Relaxed structures from a DFT study of these cases:
- tetrakis(dimethylamido)hafnium adsorbed on a full inhibitor layer of p-toluidine (bound by toluidine → C7H8N* + ½ H2; 1.9 per nm²) on bare Ru(0001)
- the reaction [C7H7N]H* + Hf(NMe2)4 → [C7H7N]Hf(NMe2)3* + HNMe2 (Hf(NMe2)4 = tetrakis(dimethylamido)hafnium) at a full inhibitor layer of p-toluidine (bound by toluidine → C7H8N* + ½ H2; 1.9 per nm²) on bare Ru(0001)
- the reaction Hf(NMe2)4 → C8H23HfN4* + H* (by C-H scission; Hf(NMe2)4 = tetrakis(dimethylamido)hafnium) at a full inhibitor layer of p-toluidine (bound by toluidine → C7H8N* + ½ H2; 1.9 per nm²) on bare Ru(0001)
- the reaction Hf(NMe2)4 → Hf(NMe2)3* + NMe2* (Hf(NMe2)4 = tetrakis(dimethylamido)hafnium) at a full inhibitor layer of p-toluidine (bound by toluidine → C7H8N* + ½ H2; 1.9 per nm²) on bare Ru(0001)
- tetrakis(dimethylamido)hafnium adsorbed on a full inhibitor layer of p-toluidine (bound by toluidine → C7H8N* + ½ H2; 1.9 per nm²), less one molecule per cell, on bare Ru(0001)
- the reaction Hf(NMe2)4 → C8H23HfN4* + H* (by C-H scission; Hf(NMe2)4 = tetrakis(dimethylamido)hafnium) at a full inhibitor layer of p-toluidine (bound by toluidine → C7H8N* + ½ H2; 1.9 per nm²), less one molecule per cell, on bare Ru(0001)

They can include metastable forms and reference structures, such as a clean host or a free molecule. Learned potentials proposed many of the starting structures, and made any amorphous part.

A slab (C29H48HfN7Ru100), relaxed in r2SCAN+rVV10 with the first 50 atoms held:
185
Lattice="13.485 0 0 -6.7425 11.6784 0 0 0 30" pbc="T T F"
Ru 0 1.557 6
Ru 2.697 1.557 6
Ru 5.394 1.557 6
Ru 8.091 1.557 6
Ru 10.788 1.557 6
Ru -1.349 3.893 6
Ru 1.348 3.893 6
Ru 4.045 3.893 6
Ru 6.742 3.893 6
Ru 9.439 3.893 6
Ru -2.697 6.229 6
Ru 0 6.229 6
Ru 2.697 6.229 6
Ru 5.394 6.229 6
Ru 8.091 6.229 6
Ru -4.046 8.564 6
Ru -1.349 8.564 6
Ru 1.348 8.564 6
Ru 4.045 8.564 6
Ru 6.742 8.564 6
Ru -5.394 10.9 6
Ru -2.697 10.9 6
Ru 0 10.9 6
Ru 2.697 10.9 6
Ru 5.394 10.9 6
Ru 1.348 0.779 8.126
Ru 4.045 0.779 8.126
Ru 6.742 0.779 8.126
Ru 9.439 0.779 8.126
Ru 12.136 0.779 8.126
Ru 0 3.114 8.126
Ru 2.697 3.114 8.126
Ru 5.394 3.114 8.126
Ru 8.091 3.114 8.126
Ru 10.788 3.114 8.126
Ru -1.349 5.45 8.126
Ru 1.348 5.45 8.126
Ru 4.045 5.45 8.126
Ru 6.742 5.45 8.126
Ru 9.439 5.45 8.126
Ru -2.697 7.786 8.126
Ru 0 7.786 8.126
Ru 2.697 7.786 8.126
Ru 5.394 7.786 8.126
Ru 8.091 7.786 8.126
Ru -4.046 10.121 8.126
Ru -1.349 10.121 8.126
Ru 1.348 10.121 8.126
Ru 4.045 10.121 8.126
Ru 6.742 10.121 8.126
Ru -0.004 1.553 10.25
Ru 5.389 1.564 10.246
Ru 8.093 1.56 10.215
Ru -1.34 3.885 10.249
Ru 1.35 3.89 10.24
Ru 6.74 3.892 10.248
Ru 9.441 3.894 10.237
Ru 0.006 6.221 10.218
Ru 8.089 6.231 10.248
Ru -4.045 8.556 10.247
Ru -1.348 8.563 10.25
Ru -5.401 10.897 10.222
Ru 5.385 10.895 10.243
Ru 2.698 1.549 10.26
Ru 10.786 1.558 10.255
Ru 4.045 3.9 10.25
Ru -2.689 6.227 10.259
Ru 2.696 6.234 10.258
Ru 5.395 6.232 10.267
Ru 1.363 8.58 10.27
Ru 4.045 8.565 10.266
Ru 6.747 8.566 10.252
Ru -2.696 10.904 10.251
Ru 0.019 10.89 10.276
Ru 2.685 10.89 10.276
Ru 1.334 0.807 12.307
Ru 4.046 0.809 12.348
Ru 6.726 0.783 12.282
Ru 9.468 0.771 12.307
Ru 12.136 0.794 12.286
Ru -0.022 3.09 12.296
Ru 2.729 3.137 12.272
Ru 10.809 3.089 12.289
Ru 5.361 3.158 12.301
Ru 8.095 3.155 12.349
Ru -1.371 5.397 12.316
Ru 4.087 5.453 12.301
Ru 6.727 5.486 12.293
Ru 9.406 5.466 12.272
Ru 8.091 7.742 12.296
Ru -2.702 7.757 12.338
Ru -0.002 7.8 12.281
Ru 2.753 7.796 12.317
Ru 5.386 7.76 12.303
Ru -4.019 10.094 12.309
Ru -1.341 10.121 12.288
Ru 4.047 10.078 12.299
Ru 1.381 5.418 12.359
Ru 6.719 10.119 12.36
Ru 1.374 10.117 12.51
C 1.146 6.873 14.315
C 2.668 0.071 14.424
C 9.337 0.847 14.435
C 6.85 0.87 14.391
C 6.887 2.312 14.354
C 9.325 2.291 14.376
C -0.039 4.74 14.412
C -1.349 6.862 14.406
N -2.523 7.564 14.444
C -0.105 7.599 14.379
C -5.082 9.478 14.378
C -3.919 10.31 14.427
C -6.553 11.44 14.446
C 8.086 0.105 14.467
C 1.338 0.64 14.455
N 3.803 0.821 14.467
C 8.111 3.059 14.485
C -1.307 5.421 14.465
C 1.218 5.441 14.493
H 2.05 7.443 14.544
C 7.064 10.014 14.497
H 5.961 2.835 14.624
H 3.575 1.787 14.708
H 10.254 2.793 14.665
H -0.035 3.687 14.707
H -3.278 6.939 14.728
H 8.529 8.433 14.666
N 1.313 10.433 14.702
H 12.724 0.186 14.771
H 5.95 0.408 14.78
H -0.101 8.617 14.753
H -2.991 9.899 14.803
H 10.21 0.358 14.85
H 1.225 1.626 14.897
H -2.165 4.899 14.878
H 8.968 4.999 14.855
H 6.106 8.14 14.929
H 2.434 3.758 15.038
H 7.212 4.947 15.002
H 3.305 5.29 15.016
H 5.043 9.543 14.997
C 8.128 4.381 15.201
C 6.049 9.194 15.23
C 2.347 4.826 15.271
H 3.553 8.239 15.596
H -1.651 8.769 16.185
H 8.23 4.244 16.285
H 6.204 9.255 16.315
H 4.129 10.74 16.322
H 2.181 4.921 16.354
H 1.488 7.435 16.512
C 3.462 7.905 16.629
H 3.826 6.874 16.702
H 5.233 1.495 16.818
Hf 1.098 10.314 16.845
H 7.297 2.515 16.996
N 2.075 8.039 17.085
H 11.073 0.511 17.325
H 4.087 8.539 17.256
C -1.651 8.774 17.272
C 4.079 11.112 17.344
H -1.75 11.504 17.339
N 6.998 0.469 17.366
H 8.773 1.602 17.363
C 5.582 0.723 17.525
C 7.713 1.7 17.605
H -1.761 7.725 17.603
H -2.569 9.3 17.59
N -0.471 9.399 17.814
H 4.883 10.616 17.914
N 2.776 10.881 17.914
H 5.349 1.093 18.538
C 1.96 7.57 18.474
H 2.449 6.597 18.605
H 7.627 2.026 18.655
H 0.911 7.494 18.746
H 2.446 8.294 19.131
C -0.613 9.569 19.243
H 9.881 0.713 19.35
C 2.748 11.364 19.278
H -1.448 10.241 19.494
H -0.813 8.609 19.748
H 0.292 9.983 19.693
H 1.73 11.382 19.67
H 3.365 10.742 19.946

A slab (C27H41HfN6Ru100), relaxed in r2SCAN+rVV10 with the first 50 atoms held:
175
Lattice="13.485 0 0 -6.7425 11.6784 0 0 0 30" pbc="T T F"
Ru 0 1.557 6
Ru 2.697 1.557 6
Ru 5.394 1.557 6
Ru 8.091 1.557 6
Ru 10.788 1.557 6
Ru -1.349 3.893 6
Ru 1.348 3.893 6
Ru 4.045 3.893 6
Ru 6.742 3.893 6
Ru 9.439 3.893 6
Ru -2.697 6.229 6
Ru 0 6.229 6
Ru 2.697 6.229 6
Ru 5.394 6.229 6
Ru 8.091 6.229 6
Ru -4.046 8.564 6
Ru -1.349 8.564 6
Ru 1.348 8.564 6
Ru 4.045 8.564 6
Ru 6.742 8.564 6
Ru -5.394 10.9 6
Ru -2.697 10.9 6
Ru 0 10.9 6
Ru 2.697 10.9 6
Ru 5.394 10.9 6
Ru 1.348 0.779 8.126
Ru 4.045 0.779 8.126
Ru 6.742 0.779 8.126
Ru 9.439 0.779 8.126
Ru 12.136 0.779 8.126
Ru 0 3.114 8.126
Ru 2.697 3.114 8.126
Ru 5.394 3.114 8.126
Ru 8.091 3.114 8.126
Ru 10.788 3.114 8.126
Ru -1.349 5.45 8.126
Ru 1.348 5.45 8.126
Ru 4.045 5.45 8.126
Ru 6.742 5.45 8.126
Ru 9.439 5.45 8.126
Ru -2.697 7.786 8.126
Ru 0 7.786 8.126
Ru 2.697 7.786 8.126
Ru 5.394 7.786 8.126
Ru 8.091 7.786 8.126
Ru -4.046 10.121 8.126
Ru -1.349 10.121 8.126
Ru 1.348 10.121 8.126
Ru 4.045 10.121 8.126
Ru 6.742 10.121 8.126
Ru 8.089 1.564 10.216
Ru 10.79 1.561 10.245
Ru -1.341 3.888 10.249
Ru 1.351 3.892 10.242
Ru 9.439 3.895 10.242
Ru 0.005 6.222 10.22
Ru -5.401 10.899 10.221
Ru 5.391 10.895 10.249
Ru -0.004 1.554 10.252
Ru 2.698 1.55 10.263
Ru 5.39 1.563 10.253
Ru 4.047 3.895 10.254
Ru 6.741 3.888 10.255
Ru -2.691 6.229 10.262
Ru 2.698 6.233 10.257
Ru 5.395 6.229 10.269
Ru 8.09 6.228 10.253
Ru -4.046 8.556 10.251
Ru -1.349 8.56 10.254
Ru 1.362 8.569 10.257
Ru 4.048 8.559 10.26
Ru 6.747 8.563 10.253
Ru -2.698 10.904 10.254
Ru 0.015 10.893 10.27
Ru 2.689 10.891 10.264
Ru 1.331 0.825 12.323
Ru 6.732 0.775 12.3
Ru 9.482 0.775 12.284
Ru 12.139 0.806 12.289
Ru -0.028 3.104 12.292
Ru 2.731 3.139 12.277
Ru 10.805 3.09 12.285
Ru 5.359 3.153 12.305
Ru -1.379 5.4 12.326
Ru 4.087 5.447 12.304
Ru 6.726 5.48 12.3
Ru 9.399 5.471 12.277
Ru 8.081 7.735 12.303
Ru -0.002 7.795 12.287
Ru 2.753 7.785 12.308
Ru 5.382 7.753 12.304
Ru -4.026 10.109 12.295
Ru -1.346 10.117 12.285
Ru 4.052 10.082 12.291
Ru 6.721 10.11 12.346
Ru 4.05 0.8 12.353
Ru 8.101 3.15 12.373
Ru 1.377 5.43 12.356
Ru -2.713 7.767 12.351
Ru 1.384 10.102 12.419
C 2.667 0.08 14.433
C 8.184 0.057 14.388
C 6.913 0.758 14.416
C 9.402 0.848 14.4
C 6.883 2.198 14.401
C 9.321 2.291 14.393
C -0.123 4.743 14.392
C -1.402 6.877 14.424
C 1.096 6.862 14.388
C -0.147 7.598 14.392
C -5.281 9.581 14.379
C -4.044 10.311 14.415
C -6.567 11.666 14.402
N 3.855 0.746 14.492
C 1.39 0.757 14.468
C 8.074 2.998 14.523
C -1.38 5.436 14.472
C 1.146 5.427 14.498
N -2.559 7.602 14.478
C 6.918 10.227 14.485
N 1.485 10.362 14.497
H 12.738 0.495 14.698
H 3.687 1.721 14.741
H 5.943 2.675 14.692
H 10.227 2.829 14.689
H -0.13 3.684 14.673
H -3.332 6.988 14.739
H 2.002 7.403 14.674
H 8.243 8.528 14.669
H 6.037 0.237 14.787
H 10.286 0.381 14.826
H -0.167 8.602 14.796
H -3.162 9.813 14.798
H 1.354 1.756 14.889
H -2.246 4.921 14.878
H 2.318 3.695 14.967
H 8.865 4.938 15.023
H 3.222 5.202 15.042
H 5.823 8.474 15.02
H 4.843 9.94 15.008
H 7.105 4.847 15.053
C 8.02 4.292 15.287
C 2.251 4.75 15.258
C 5.834 9.541 15.257
H 3.961 7.348 15.563
H 2.069 4.797 16.34
H 5.986 9.655 16.339
H 8.051 4.107 16.369
H -1.23 10.757 16.45
H -2.069 9.206 16.52
Hf 1.688 9.802 16.49
C 3.942 7.399 16.655
H 3.627 6.42 17.041
H 4.975 7.558 16.996
C -1.351 9.85 17.048
N 3.067 8.446 17.119
H 10.52 1.176 17.205
H 8.129 1.855 17.204
N -0.09 9.161 17.241
H -0.951 7.233 17.275
N 2.115 11.564 17.415
H 6.893 0.624 17.5
H 4.173 11.147 17.481
C 10.213 0.264 17.745
C 7.913 0.924 17.752
C -0.299 7.88 17.884
H 0.648 7.356 18.027
H -1.804 10.144 18.007
C 3.11 8.526 18.575
H 10.33 0.471 18.82
H 7.935 1.163 18.826
H -0.781 7.993 18.866
H 4.115 8.79 18.935
H 2.828 7.571 19.04
H 2.419 9.29 18.956

A slab (C22H40HfN6Ru100), relaxed in r2SCAN+rVV10 with the first 50 atoms held:
169
Lattice="13.485 0 0 -6.7425 11.6784 0 0 0 27.5" pbc="T T F"
Ru 0 1.557 6
Ru 2.697 1.557 6
Ru 5.394 1.557 6
Ru 8.091 1.557 6
Ru 10.788 1.557 6
Ru -1.349 3.893 6
Ru 1.348 3.893 6
Ru 4.045 3.893 6
Ru 6.742 3.893 6
Ru 9.439 3.893 6
Ru -2.697 6.229 6
Ru 0 6.229 6
Ru 2.697 6.229 6
Ru 5.394 6.229 6
Ru 8.091 6.229 6
Ru -4.046 8.564 6
Ru -1.349 8.564 6
Ru 1.348 8.564 6
Ru 4.045 8.564 6
Ru 6.742 8.564 6
Ru -5.394 10.9 6
Ru -2.697 10.9 6
Ru 0 10.9 6
Ru 2.697 10.9 6
Ru 5.394 10.9 6
Ru 1.348 0.779 8.126
Ru 4.045 0.779 8.126
Ru 6.742 0.779 8.126
Ru 9.439 0.779 8.126
Ru 12.136 0.779 8.126
Ru 0 3.114 8.126
Ru 2.697 3.114 8.126
Ru 5.394 3.114 8.126
Ru 8.091 3.114 8.126
Ru 10.788 3.114 8.126
Ru -1.349 5.45 8.126
Ru 1.348 5.45 8.126
Ru 4.045 5.45 8.126
Ru 6.742 5.45 8.126
Ru 9.439 5.45 8.126
Ru -2.697 7.786 8.126
Ru 0 7.786 8.126
Ru 2.697 7.786 8.126
Ru 5.394 7.786 8.126
Ru 8.091 7.786 8.126
Ru -4.046 10.121 8.126
Ru -1.349 10.121 8.126
Ru 1.348 10.121 8.126
Ru 4.045 10.121 8.126
Ru 6.742 10.121 8.126
Ru 2.682 1.551 10.25
Ru 5.401 1.568 10.246
Ru 8.089 1.566 10.217
Ru 10.807 1.558 10.247
Ru 1.352 3.886 10.241
Ru 6.739 3.887 10.246
Ru 9.443 3.891 10.245
Ru 0.009 6.221 10.234
Ru 8.095 6.218 10.244
Ru -1.349 8.56 10.243
Ru 6.735 8.573 10.242
Ru -2.701 10.892 10.238
Ru 0.005 10.901 10.246
Ru 2.697 10.903 10.248
Ru 0.01 1.533 10.279
Ru -1.336 3.889 10.259
Ru 4.037 3.89 10.258
Ru -2.685 6.231 10.262
Ru 2.689 6.223 10.253
Ru 5.396 6.225 10.261
Ru -4.049 8.564 10.256
Ru 1.357 8.571 10.251
Ru 4.047 8.56 10.253
Ru -5.409 10.898 10.275
Ru 5.413 10.902 10.254
Ru 4.05 0.78 12.261
Ru 6.716 0.774 12.314
Ru 9.49 0.79 12.273
Ru 12.194 0.766 12.322
Ru -0.007 3.081 12.292
Ru 2.725 3.131 12.283
Ru 5.356 3.146 12.307
Ru 10.819 3.111 12.292
Ru -1.354 5.431 12.319
Ru 4.071 5.439 12.301
Ru 6.72 5.447 12.284
Ru 9.423 5.444 12.271
Ru 5.353 7.748 12.276
Ru 8.079 7.749 12.289
Ru -2.731 7.793 12.348
Ru 0.027 7.834 12.324
Ru 2.72 7.797 12.291
Ru -4.01 10.112 12.264
Ru -1.382 10.124 12.268
Ru 1.392 10.146 12.347
Ru 4.066 10.109 12.27
Ru 8.104 3.151 12.376
Ru 1.36 5.426 12.421
Ru 1.401 0.792 12.479
Ru 6.698 10.055 12.513
H 7.588 7.467 14.217
H 4.137 0.813 14.336
C 8.203 0.117 14.415
C 6.888 0.724 14.439
C 9.37 0.964 14.405
C 6.771 2.16 14.407
C 9.199 2.404 14.379
C -1.423 7.072 14.434
C 1.041 7.417 14.374
C -0.282 7.958 14.43
C 7.918 3.029 14.52
C 0.165 5.142 14.509
C -1.197 5.639 14.461
C 1.305 5.999 14.549
N -2.662 7.638 14.491
N 1.534 10.431 14.472
N 2.022 0.844 14.58
H -4.717 8.807 14.615
N 6.726 9.379 14.631
H -3.37 10.879 14.611
H 5.809 2.591 14.702
H 2.666 2.848 14.697
H 10.063 3.008 14.653
H -3.351 6.913 14.704
H 5.195 7.895 14.668
H 1.845 8.091 14.664
H 2.498 10.172 14.69
H 10.309 0.572 14.787
C 7.779 8.404 14.834
H -0.422 8.976 14.778
H 6.099 0.128 14.885
C 3.316 0.263 14.874
H 0.288 4.141 14.894
H -1.969 5.031 14.927
H 6.877 4.861 14.981
H 0.977 2.567 15.146
H 8.641 4.979 15.061
H 3.383 6.22 15.051
H 4.661 9.536 15.053
Hf -6.447 11.423 15.143
C 1.979 2.152 15.213
H -1.232 2.654 15.22
C 5.486 8.831 15.183
C 7.789 4.324 15.272
H 2.755 4.612 15.377
C 2.504 5.668 15.401
H 3.56 0.37 15.94
H 7.781 8.013 15.861
N 12.232 0.731 16.057
C 12.028 2.16 16.171
H 2.278 2.091 16.27
H 5.614 8.598 16.251
H 10.985 2.388 16.423
H 7.752 4.141 16.354
H 2.309 5.954 16.443
H -4.082 9.491 16.417
H 10.393 0.061 16.881
H -0.836 2.613 16.964
N -5.508 10.976 16.962
C 11.475 0.022 17.077
H 5.03 10.651 17.135
C -4.461 10.023 17.287
H -3.598 10.526 17.751
H 0.312 0.933 17.938
H -4.807 9.271 18.016
C 1.02 0.129 18.135
H 11.641 0.454 18.074
H 1.963 0.591 18.47
H -6.101 11.223 18.989

A slab (C22H40HfN6Ru100), relaxed in r2SCAN+rVV10 with the first 50 atoms held:
169
Lattice="13.485 0 0 -6.7425 11.6784 0 0 0 27.5" pbc="T T F"
Ru 0 1.557 6
Ru 2.697 1.557 6
Ru 5.394 1.557 6
Ru 8.091 1.557 6
Ru 10.788 1.557 6
Ru -1.349 3.893 6
Ru 1.348 3.893 6
Ru 4.045 3.893 6
Ru 6.742 3.893 6
Ru 9.439 3.893 6
Ru -2.697 6.229 6
Ru 0 6.229 6
Ru 2.697 6.229 6
Ru 5.394 6.229 6
Ru 8.091 6.229 6
Ru -4.046 8.564 6
Ru -1.349 8.564 6
Ru 1.348 8.564 6
Ru 4.045 8.564 6
Ru 6.742 8.564 6
Ru -5.394 10.9 6
Ru -2.697 10.9 6
Ru 0 10.9 6
Ru 2.697 10.9 6
Ru 5.394 10.9 6
Ru 1.348 0.779 8.126
Ru 4.045 0.779 8.126
Ru 6.742 0.779 8.126
Ru 9.439 0.779 8.126
Ru 12.136 0.779 8.126
Ru 0 3.114 8.126
Ru 2.697 3.114 8.126
Ru 5.394 3.114 8.126
Ru 8.091 3.114 8.126
Ru 10.788 3.114 8.126
Ru -1.349 5.45 8.126
Ru 1.348 5.45 8.126
Ru 4.045 5.45 8.126
Ru 6.742 5.45 8.126
Ru 9.439 5.45 8.126
Ru -2.697 7.786 8.126
Ru 0 7.786 8.126
Ru 2.697 7.786 8.126
Ru 5.394 7.786 8.126
Ru 8.091 7.786 8.126
Ru -4.046 10.121 8.126
Ru -1.349 10.121 8.126
Ru 1.348 10.121 8.126
Ru 4.045 10.121 8.126
Ru 6.742 10.121 8.126
Ru 5.4 1.566 10.247
Ru 8.088 1.565 10.217
Ru 10.805 1.556 10.247
Ru 1.351 3.885 10.24
Ru 6.738 3.886 10.246
Ru 9.442 3.89 10.243
Ru 0.008 6.22 10.233
Ru 8.093 6.216 10.244
Ru -1.351 8.558 10.243
Ru 1.356 8.569 10.25
Ru 6.735 8.572 10.241
Ru -2.703 10.891 10.238
Ru 0.004 10.9 10.245
Ru 2.696 10.901 10.246
Ru 0.01 1.533 10.278
Ru 2.682 1.55 10.251
Ru -1.336 3.89 10.258
Ru 4.036 3.89 10.259
Ru -2.686 6.231 10.261
Ru 2.689 6.221 10.252
Ru 5.396 6.224 10.263
Ru -4.05 8.564 10.256
Ru 4.047 8.559 10.252
Ru -5.41 10.898 10.275
Ru 5.412 10.901 10.254
Ru 4.049 0.779 12.262
Ru 6.715 0.771 12.312
Ru 9.488 0.79 12.273
Ru 12.192 0.765 12.321
Ru -0.006 3.082 12.291
Ru 2.723 3.132 12.283
Ru 5.355 3.145 12.307
Ru 10.818 3.111 12.291
Ru -1.355 5.432 12.317
Ru 4.069 5.438 12.302
Ru 6.719 5.446 12.285
Ru 9.423 5.443 12.269
Ru 5.353 7.747 12.277
Ru 8.079 7.747 12.289
Ru -2.733 7.793 12.348
Ru 0.028 7.834 12.321
Ru 2.72 7.796 12.289
Ru -4.012 10.111 12.264
Ru -1.384 10.123 12.267
Ru 1.391 10.146 12.346
Ru 4.065 10.11 12.269
Ru 8.105 3.152 12.381
Ru 1.36 5.425 12.424
Ru 1.399 0.791 12.479
Ru 6.697 10.053 12.51
H 7.594 7.466 14.221
H 4.129 0.838 14.34
C 8.197 0.122 14.416
C 6.883 0.729 14.44
C 9.364 0.968 14.406
C 6.766 2.165 14.412
C 9.194 2.408 14.381
C -1.424 7.066 14.433
C 1.038 7.422 14.378
C -0.286 7.957 14.428
C 7.913 3.033 14.526
C 0.172 5.143 14.509
C -1.193 5.635 14.459
N -2.664 7.629 14.491
N 1.529 10.436 14.471
N 2.014 0.845 14.579
C 1.307 6.005 14.552
H -4.719 8.813 14.614
N 6.722 9.375 14.629
H -3.362 10.895 14.61
H 5.803 2.594 14.704
H 2.616 2.863 14.698
H 10.059 3.012 14.654
H -3.352 6.903 14.701
H 5.204 7.877 14.659
H 1.839 8.1 14.668
H 2.492 10.177 14.694
H 10.303 0.575 14.784
C 7.78 8.405 14.835
H -0.431 8.975 14.775
H 6.091 0.132 14.878
C 3.314 0.277 14.875
H 0.299 4.143 14.895
H -1.962 5.021 14.922
H 6.877 4.871 14.975
H 4.652 9.514 15.04
H 8.641 4.98 15.067
H 3.386 6.234 15.05
Hf -6.451 11.419 15.142
C 1.95 2.15 15.217
H 0.937 2.543 15.156
H -1.245 2.655 15.232
C 5.484 8.817 15.175
C 7.784 4.33 15.274
H 2.764 4.624 15.381
C 2.509 5.68 15.402
H 3.554 0.385 15.942
H 7.784 8.018 15.864
N 12.228 0.725 16.056
C 12.016 2.153 16.18
H 5.608 8.585 16.244
H 2.255 2.092 16.272
H 10.972 2.373 16.433
H 7.738 4.151 16.357
H 2.316 5.968 16.444
H -4.07 9.5 16.405
H 10.39 0.044 16.872
H -0.85 2.604 16.976
N -5.507 10.971 16.958
C 11.472 0.005 17.069
H 5.03 10.634 17.116
C -4.452 10.024 17.279
H -3.593 10.533 17.744
H 0.308 0.922 17.937
H -4.791 9.266 18.004
C 1.018 0.12 18.133
H 11.637 0.427 18.07
H 1.959 0.584 18.47
H -6.103 11.211 18.985

A slab (C22H40HfN6Ru100), relaxed in r2SCAN+rVV10 with the first 50 atoms held:
169
Lattice="13.485 0 0 -6.7425 11.6784 0 0 0 27.5" pbc="T T F"
Ru 0 1.557 6
Ru 2.697 1.557 6
Ru 5.394 1.557 6
Ru 8.091 1.557 6
Ru 10.788 1.557 6
Ru -1.349 3.893 6
Ru 1.348 3.893 6
Ru 4.045 3.893 6
Ru 6.742 3.893 6
Ru 9.439 3.893 6
Ru -2.697 6.229 6
Ru 0 6.229 6
Ru 2.697 6.229 6
Ru 5.394 6.229 6
Ru 8.091 6.229 6
Ru -4.046 8.564 6
Ru -1.349 8.564 6
Ru 1.348 8.564 6
Ru 4.045 8.564 6
Ru 6.742 8.564 6
Ru -5.394 10.9 6
Ru -2.697 10.9 6
Ru 0 10.9 6
Ru 2.697 10.9 6
Ru 5.394 10.9 6
Ru 1.348 0.779 8.126
Ru 4.045 0.779 8.126
Ru 6.742 0.779 8.126
Ru 9.439 0.779 8.126
Ru 12.136 0.779 8.126
Ru 0 3.114 8.126
Ru 2.697 3.114 8.126
Ru 5.394 3.114 8.126
Ru 8.091 3.114 8.126
Ru 10.788 3.114 8.126
Ru -1.349 5.45 8.126
Ru 1.348 5.45 8.126
Ru 4.045 5.45 8.126
Ru 6.742 5.45 8.126
Ru 9.439 5.45 8.126
Ru -2.697 7.786 8.126
Ru 0 7.786 8.126
Ru 2.697 7.786 8.126
Ru 5.394 7.786 8.126
Ru 8.091 7.786 8.126
Ru -4.046 10.121 8.126
Ru -1.349 10.121 8.126
Ru 1.348 10.121 8.126
Ru 4.045 10.121 8.126
Ru 6.742 10.121 8.126
Ru 5.396 1.567 10.246
Ru 8.087 1.566 10.22
Ru 10.804 1.561 10.242
Ru 1.351 3.887 10.244
Ru 6.739 3.885 10.245
Ru 9.444 3.886 10.241
Ru 0.012 6.22 10.23
Ru 8.097 6.215 10.219
Ru -1.347 8.562 10.243
Ru 1.359 8.571 10.25
Ru 6.743 8.564 10.238
Ru -2.699 10.898 10.244
Ru 0.004 10.902 10.246
Ru 2.694 10.906 10.246
Ru 0.012 1.537 10.281
Ru 2.685 1.551 10.251
Ru -1.335 3.889 10.256
Ru 4.038 3.892 10.258
Ru -2.684 6.23 10.254
Ru 2.689 6.225 10.252
Ru 5.395 6.227 10.259
Ru -4.057 8.552 10.254
Ru 4.041 8.562 10.253
Ru -5.406 10.901 10.267
Ru 5.407 10.907 10.253
Ru 4.05 0.782 12.266
Ru 6.709 0.778 12.326
Ru 9.489 0.795 12.276
Ru 12.184 0.776 12.32
Ru -0.009 3.082 12.293
Ru 2.725 3.129 12.285
Ru 5.366 3.148 12.303
Ru 10.808 3.129 12.286
Ru -1.354 5.434 12.316
Ru 4.072 5.439 12.296
Ru 6.698 5.438 12.299
Ru 9.447 5.435 12.283
Ru -2.714 7.796 12.337
Ru 0.029 7.835 12.316
Ru 2.72 7.796 12.295
Ru 5.351 7.754 12.283
Ru -4.008 10.099 12.263
Ru -1.377 10.129 12.266
Ru 1.392 10.144 12.344
Ru 4.056 10.116 12.267
Ru 8.107 3.142 12.383
Ru 1.362 5.43 12.418
Ru 8.085 7.821 12.366
Ru 6.672 10.083 12.445
Ru 1.407 0.792 12.477
H 8.092 6.223 13.276
C 8.207 0.085 14.419
H 4.129 0.724 14.406
C 6.88 0.663 14.449
C 9.358 0.955 14.41
C 6.731 2.093 14.41
C 9.156 2.39 14.398
C -1.396 7.087 14.425
C 1.073 7.397 14.365
C -0.243 7.956 14.422
C 7.991 8.575 14.354
C 7.863 2.987 14.533
C 0.163 5.139 14.51
C -1.191 5.652 14.458
C 1.316 5.978 14.549
N -2.622 7.678 14.467
H 5.485 7.728 14.519
N 6.814 9.401 14.52
N 1.567 10.403 14.468
N 2.018 0.846 14.622
H 2.773 2.817 14.57
H 1.887 8.063 14.65
H -4.582 9.133 14.605
H 5.763 2.504 14.708
H 10.003 3.01 14.685
H -3.334 6.984 14.7
H 2.539 10.162 14.676
H -3.429 10.831 14.687
H 10.302 0.581 14.798
H -0.368 8.974 14.775
H 6.102 0.045 14.886
C 3.288 0.214 14.943
H 0.269 4.137 14.895
H -1.974 5.052 14.917
H 6.802 4.8 15.035
H 7.955 7.701 15.017
H 1.085 2.657 15.103
H 3.394 6.189 15.054
C 5.703 8.659 15.093
H 4.789 9.26 15.094
Hf -6.496 11.434 15.068
C 2.065 2.193 15.157
H -1.222 2.677 15.159
H 8.559 4.907 15.204
C 7.699 4.245 15.339
H 2.764 4.577 15.36
C 2.514 5.633 15.396
H 3.515 0.315 16.014
N 12.196 0.76 16.004
C 12.052 2.195 16.121
H 5.944 8.346 16.119
H 2.413 2.202 16.2
H 11.027 2.465 16.408
H 7.612 4.001 16.405
H 2.32 5.905 16.442
H 8.166 8.749 16.761
H -0.772 2.633 16.89
N -5.704 10.814 16.893
H 10.4 0.268 17.012
H 4.901 10.682 17.033
C 11.483 0.083 17.075
C -5.126 9.597 17.412
H 0.771 1.13 17.548
H -4.031 9.673 17.533
C 1.222 0.189 17.874
H 2.289 0.384 18.08
H 11.819 0.422 18.066
H 7.949 9.361 18.407
H -5.979 11.603 18.839
